Calculated properties

We ran PBE on α-BaAl2Ge2 and found that its density is 4.56 g/cm^3, its energy relative to the most stable decomposition products is -82 meV atom⁻¹, its atomisation energy per atom is 3.65 eV/atom and its DOS(E_F) is 0.102 per eV per atom. We ran r2SCAN on RbK2As (Fm-3m) and found that its density is 2.93 g/cm^3, its energy relative to the most stable decomposition products is 14 meV atom⁻¹ and its atomisation energy per atom is 1.76 eV/atom.